{"formula": "rhodium interstitial in amorphous Zr₂Al₂O₇", "case": "charge 0, mean over cells", "xc": "DD-PBE0 on r2SCAN geometries", "remark": "not checked against measurements; a learned potential made the glass", "migration energy barrier to a distance of 10 Å, referenced to the lowest site [eV]": 1.63}
{"formula": "one additional Co atom in an amorphous SiO₂ network carrying one OH group per six Si atoms", "case": "charge 0, mean over cells", "xc": "HSE06 on r2SCAN geometries", "remark": "not checked against measurements; the glass is a bond-switching model; a saddle is unconfirmed; a lower path may be missing", "migration energy barrier to a distance of 10 Å, referenced to the lowest site [eV]": 2.19}